NiBa2TeO6 (space group R-3m, no. 166) by r2SCAN+U -> formation enthalpy -2.20 eV/atom
EuClF (space group P4/nmm, no. 129) by r2SCAN meta-GGA -> formation enthalpy -3.50 eV/atom
AlCuP2S6 (space group R3, no. 146) by r2SCAN+rVV10 -> formation enthalpy -0.55 eV/atom
Cu6La6O17 (space group C2/m, no. 12) by r2SCAN meta-GGA -> formation enthalpy -2.24 eV/atom
Nb2Mg2O7 (space group C2/m, no. 12) by r2SCAN meta-GGA -> formation enthalpy -2.93 eV/atom
TiZrAs (space group I4/mmm, no. 139) by r2SCAN meta-GGA -> formation enthalpy -1.10 eV/atom
ordered PtSe1.5S0.5 (space group P-3m1, no. 164) by r2SCAN+rVV10 -> formation enthalpy -0.44 eV/atom
InS (space group R3m, no. 160) by r2SCAN+rVV10 -> formation enthalpy -0.62 eV/atom [experiment: InS (Pnnm): formation enthalpy = -138.1 kJ/mol (298.15 K)]
NiSrC2 (space group Amm2, no. 38) by r2SCAN meta-GGA -> formation enthalpy -0.19 eV/atom
SrCaN2 (space group C2/m) by r2SCAN meta-GGA -> formation enthalpy -0.78 eV/atom
AlSe (space group P6_3/mmc, no. 194) by r2SCAN+rVV10 -> formation enthalpy -0.82 eV/atom
Gd3La13O24 (space group C2, no. 5) by r2SCAN meta-GGA -> formation enthalpy -3.68 eV/atom
CsUO11N3 (space group R-3c, no. 167) by r2SCAN meta-GGA -> formation enthalpy -1.29 eV/atom
ZnZr2N (space group Cmcm, no. 63) by r2SCAN meta-GGA -> formation enthalpy -1.15 eV/atom
CaLiAs (space group Pnma, no. 62) by r2SCAN meta-GGA -> formation enthalpy -1.23 eV/atom
NbO2 (space group P-1, no. 2) by r2SCAN meta-GGA -> formation enthalpy -2.70 eV/atom [experiment: NbO2 (α, I41/a): formation enthalpy = -796.22 kJ/mol (298 K)]
SrPF7 (space group P-1, no. 2) by r2SCAN meta-GGA -> formation enthalpy -3.33 eV/atom
Ag2SiTe3 (space group Cc, no. 9) by r2SCAN+rVV10 -> formation enthalpy -0.06 eV/atom
ThNBr (space group P4/nmm) by r2SCAN+rVV10 -> formation enthalpy -2.27 eV/atom
La4RhO7 (space group C2/m) by r2SCAN meta-GGA -> formation enthalpy -3.19 eV/atom
Mg2SnS4 (space group Pnma) by r2SCAN meta-GGA -> formation enthalpy -1.16 eV/atom
YN (space group P63/mmc) by r2SCAN meta-GGA -> formation enthalpy -1.85 eV/atom [experiment: YN (cubic, Fm-3m): formation enthalpy = -299.2 kJ/mol (298 K)]
V2MnSe2S2 (space group C2/m, no. 12) by r2SCAN meta-GGA -> formation enthalpy -1.07 eV/atom
RbFe(SO4)2 (space group P-3) by r2SCAN+U -> formation enthalpy -1.80 eV/atom
LaC2IO6 (space group C2/c, no. 15) by r2SCAN meta-GGA -> formation enthalpy -1.89 eV/atom
MoNbFeO6 (space group P4_2nm, no. 102) by r2SCAN+U -> formation enthalpy -2.28 eV/atom
Cr2BaS4 (space group Pmmn, no. 59) by r2SCAN meta-GGA -> formation enthalpy -1.48 eV/atom
SnCdCu2Se2S2 (space group C2, no. 5) by r2SCAN meta-GGA -> formation enthalpy -0.49 eV/atom
Nb3O7F (space group Cm, no. 8) by r2SCAN meta-GGA -> formation enthalpy -2.96 eV/atom
MgAlCrO4 (space group Imma) by r2SCAN+U -> formation enthalpy -2.98 eV/atom
KGdC2O6 (space group C2/c, no. 15) by r2SCAN meta-GGA -> formation enthalpy -2.29 eV/atom
Ba2GeF8 (space group C2/m, no. 12) by r2SCAN meta-GGA -> formation enthalpy -3.57 eV/atom